Calculated properties

amorphous SiO$_{2}$ with 4.1 Si-CH$_{3}$ groups/nm², C atom (in a molecule with no bond to the surface; bonded to N and 2 C; C-N 1.36 Å, C-C 1.39 to 1.41 Å) of intact adsorbed benzotriazole, 0.69 nm⁻² coverage
functional: r2SCAN ΔSCF on r2SCAN+rVV10 geometries
remark: not checked against measurements; one small patch, and a learned potential made the glass
core-level C 1s binding-energy shift (relative to C bonded to N and 2 C in gaseous benzotriazole, 1.36, 1.39 and 1.41 Å from its heavy neighbours): -1.32 eV
initial-state part of the C 1s shift (relative to C bonded to N and 2 C in gaseous benzotriazole, 1.36, 1.39 and 1.41 Å from its heavy neighbours): -0.43 eV
final-state (screening) part of the C 1s shift (relative to C bonded to N and 2 C in gaseous benzotriazole, 1.36, 1.39 and 1.41 Å from its heavy neighbours): -0.89 eV

clean Mo(110), C atom (bonded to H and 2 C, and to Mo of the surface) of intact adsorbed (benzene)(1,3-cyclohexadiene)ruthenium, 0.89 nm⁻² coverage
functional: RPBE ΔSCF on r2SCAN+rVV10 geometries
remark: not checked against measurements; partly dissociated, with a bond stretched by over 18%
core-level C 1s binding-energy shift (relative to C bonded to H, 2 C and Ru in gaseous Ru(C6H6)(chd), 1.42, 1.42 and 2.21 Å from its heavy neighbours, after adding the adsorbate-free surface's work function): -2.16 eV

pristine α-Al$_{2}$O$_{3}$(0001), C atom (bonded to 3 H and N; one of 2 alike) of intact adsorbed HNMe2, 0.73 nm⁻² coverage
functional: PBEsol ΔSCF on r2SCAN+rVV10 geometries
remark: not checked against measurements
core-level C 1s binding-energy shift (relative to C bonded to 3 H and N in gaseous HNMe2): 0.26 eV

clean Ru(0001), C atom (bonded to N and 2 C) of intact adsorbed aniline, 0.99 nm⁻² coverage
functional: PBEsol ΔSCF on r2SCAN+rVV10 geometries
remark: not checked against measurements
core-level C 1s binding-energy shift (relative to C bonded to N and 2 C in gaseous aniline, after adding the adsorbate-free surface's work function): -0.25 eV

hydroxyl-covered monoclinic HfO$_{2}$(-111) with OH densities of 2.3 nm⁻² (terminal) and 2.3 nm⁻² (bridging), C atom (bonded to 3 H and C; one of 3 alike) of intact adsorbed AlEt3, 0.76 nm⁻² coverage
functional: PBEsol ΔSCF on r2SCAN+rVV10 geometries
remark: not checked against measurements; a bond of the surface opens
core-level C 1s binding-energy shift (relative to C bonded to 3 H and C in gaseous AlEt3): -1.07 eV

O-covered Ir(111) (0.25 ML, fcc sites, 2×2), C atom (bonded to H, 2 C and Co; one of 5 alike) of intact adsorbed CoCp(CO)2, 0.98 nm⁻² coverage
functional: r2SCAN ΔSCF on r2SCAN+rVV10 geometries
remark: not checked against measurements; partly dissociated, with a bond stretched by over 18%; at best metastable, as a reacted form is lower; a bond of the surface opens
core-level C 1s binding-energy shift (relative to C bonded to H, 2 C and Co in gaseous CoCp(CO)2, after adding the adsorbate-free surface's work function): -1.32 eV
initial-state part of the C 1s shift (relative to C bonded to H, 2 C and Co in gaseous CoCp(CO)2, after adding the adsorbate-free surface's work function): 1.02 eV
final-state (screening) part of the C 1s shift (relative to C bonded to H, 2 C and Co in gaseous CoCp(CO)2, after adding the adsorbate-free surface's work function): -2.34 eV

Si (silicon), carbon–indium defect pair (CSi–InSi), charge -1, atom: C with 3 Si at 1.95 Å and 1 In at 2.31 Å, part of the defect
functional: r2SCAN ΔSCF
remark: such values missed their lab check; one k-point can split like atoms by about 0.3 eV
core-level C 1s binding-energy shift (relative to C on Si's site at charge 0): -1.02 eV
initial-state part of the C 1s shift (relative to C on Si's site at charge 0): -0.99 eV
final-state (screening) part of the C 1s shift (relative to C on Si's site at charge 0): -0.03 eV